Calculated properties

Ca6Pt5Ag, thin (010)-oriented layer, ≈7-Å-thick layer, film plane {110} in the underlying cubic frame, outermost Ca exchanged for Sr | r²SCAN (remark: doubtful) | E_vac − EF: 2.40 eV